Simulation summary

[r2SCAN] BaAu2In (Pnma): Ba 5d partial density of states at the Fermi level per eV per Ba atom = 0.35, Au 5d partial density of states at the Fermi level per eV per Au atom = 0.044, In 5s partial density of states at the Fermi level per eV per In atom = 0.040, In 5p partial density of states at the Fermi level per eV per In atom = 0.45
[r2SCAN] Cr₆GaAs (chromium gallium arsenide) (R3̄) (remark: With all its spins parallel, the crystal lies 110 meV per spin above this order in r2SCAN, which is far less than in the model. So its spins don't follow the model, and none of these values can be relied on): mean combined spin moment of each Cr atom and the polarization it induces = 3.28 μB
[r2SCAN+rVV10] C6H6CrN4S2 (P212121): E_hull = 267 meV atom⁻¹, atomization energy per atom = 4.75 eV atom⁻¹, ρ_calc = 1.71 g/cm3
[r2SCAN] Pd-In compound Pd₇In (I4/mmm): imaginary dielectric function ε2 (interband only) at 0.5 eV = 95, imaginary dielectric function ε2 (interband only) at 0.75 eV = 54, imaginary dielectric function ε2 (interband only) at 1 eV = 39, imaginary dielectric function ε2 (interband only) at 1.25 eV = 35, imaginary dielectric function ε2 (interband only) at 1.5 eV = 29, imaginary dielectric function ε2 (interband only) at 2 eV = 18
[r2SCAN] V4SnGeN2 (P-6m2): ratio of absorption cross-section to particle volume for a small sphere suspended in water at wavelengths of 400 to 700 nm = 15 μm²/μm³, ratio of absorption cross-section to particle volume for a small sphere suspended in water at wavelengths of 700 to 1350 nm = 4.8 μm²/μm³
[r2SCAN] V₄ZnC₂Sb (P6̄m2): shear modulus G = 80.8 GPa, Young's modulus E = 206 GPa, transverse contraction ratio = 0.28, ρ_calc = 6.74 g/cm3, bulk modulus = 154 GPa, elastic anisotropy (universal index) = 0.03
[r2SCAN] La-Sc-Mg compound La₂ScMg₅ (I4/mmm): L* = 84, a* value = -3, CIE b* = 2, C*ab = 4
[r2SCAN+rVV10] LiCaUS4 (Imma): E_form = -1.8 eV atom⁻¹